Within HSE06, the (001) NbRh8 surface [#139] (5.7 Å slab) is found to have a work function of 4.75 eV.
the (10-10) Y2ZrN3 surface [#164] (5.8 Å slab) was studied in r2SCAN+SOC, where its work function equals 3.23 eV.
The (010) surface of Ca3Pt4Si2 [C2/m] (4.2 Å film) was studied in HSE06, where its work function equals 3.35 eV.
Within r2SCAN+rVV10, the (110) WRhPt surface [#107] (9.7 Å slab) is found to have a work function of 4.98 eV.
Within r2SCAN, a 2D form of WSnS2Se2 (remark: doubtful) is found to have a work function of 5.84 eV.
Within rev-vdW-DF2, the (110) surface of Ca2HgSn [Fm-3m] (16.0 Å film) (remark: doubtful: the k-mesh, or the interpolation on it, may be too coarse) is found to have a work function of 3.36 eV.
Within HSEsol, the (100) surface of MoAl [P4/nmm] (4.8 Å film) is found to have a work function of 4.05 eV.
A slab model of the (10-10) surface of Ca3IrAl3Si2 (film thickness ~12 Å, plane indexed on the ordered lattice, Sr replacing the outermost Ca atoms) was studied in HSE06, where its work function equals 2.45 eV.
the (001) TaCo2B4 surface [#71] (12.4 Å slab) was studied in v2-sregTM, where its work function equals 5.07 eV.
The (10-11) surface of AlB2-type YB2 [P6/mmm] (20.5 Å film) was studied in r2SCAN, where its work function equals 3.20 eV.
the (110) VMnAl2 surface [#216] (8.3 Å slab) was studied in r2SCAN+rVV10 (remark: doubtful), where its work function equals 4.46 eV.
The (001) surface of MgHf4N5 [I4/m] (8.9 Å film) was studied in HSE12s, where its work function equals 1.56 eV.
Within HSE06, the (11-20) surface of AgSnBi [R-3m] (6.7 Å film) is found to have a work function of 4.10 eV.
Within r2SCAN, the (100) Zr2ZnIn surface [#139] (4.3 Å slab) is found to have a work function of 3.70 eV.
A 2D form of HfZrNbS6 [#149] (4-layer-thick film) was studied in optB86b-vdW, where its work function equals 5.57 eV.
A slab model of the (100) surface of SrAg5In (about 7 Å thick, with gold in place of the outermost silver) was studied in HSEsol+SOC, where its work function equals 4.34 eV.
the (100) orthorhombic Ag3Sn surface (9.6 Å slab) was studied in LDA, where its work function equals 4.86 eV.
Within PBEsol, the (10-10) surface of HfV2B6 [P6/mmm] (4.6 Å film) is found to have a work function of 5.39 eV.
Within LAK, the (110) RhAsP surface [#14] (8.0 Å slab) is found to have a work function of 4.69 eV.
Within PBEsol, a slab model of the (010) surface of TaWSi (t_film ≈ 9 Å, surface ∥ parent {100}_tet, Zr replacing the outermost Ta) is found to have a work function of 3.49 eV.
Within r2SCAN, the (10-11) RhPt2Sn4 surface [#166] (10.9 Å slab) is found to have a work function of 4.36 eV.
Within HSE06, the (110) Fe3PtPd2 surface [#47] (6.5 Å slab) is found to have a work function of 4.64 eV.
the (100) LaPdGa2Si surface [#44] (8.4 Å slab) was studied in r2SCAN, where its work function equals 3.98 eV.
The (101) surface of Sc3CoCu2 [P4/mmm] (9.0 Å film) was studied in MS-B86bl, where its work function equals 3.29 eV.
the (100) Zr3Ta2C5 surface [#12] (14.0 Å slab) was studied in PBEsol, where its work function equals 4.57 eV.
Within HSE06+D3(BJ), a 2D form of Mo2SeTe3 [#6] (3-layer-thick film) (remark: doubtful) is found to have a work function of 4.48 eV.
the (10-10) NbMoCo4 surface [#164] (4.0 Å slab) was studied in HSE06 (remark: doubtful), where its work function equals 3.81 eV.
Within r2SCAN, the (111) Mg2Sc6O surface [#225] (10.4 Å slab) is found to have a work function of 3.92 eV.
A slab model of the (110) surface of Mg2AuAg (about 9 Å thick, with cadmium in place of the outermost silver) was studied in HSE06 (remark: doubtful: the k-mesh, or the interpolation on it, may be too coarse), where its work function equals 4.14 eV.
the (110) Hf4RhCu surface [#123] (9.0 Å slab) was studied in PBEsol, where its work function equals 4.01 eV.
Within LDA, the (10-10) Ni3Au2CuSn6 surface [#164] (7.0 Å slab) is found to have a work function of 4.28 eV.
the (001) TiVSi4 surface [#12] (14.2 Å slab) was studied in HSE06, where its work function equals 4.32 eV.